Simulation summary

the gas-phase dissociation GeHEt2⁺ → GeHEt + C2H5⁺ was studied in ωB97M-V//ωB97X-D3(BJ) (remark: not checked against measurements), where its dissociation energy at 0 K equals 3.39 eV.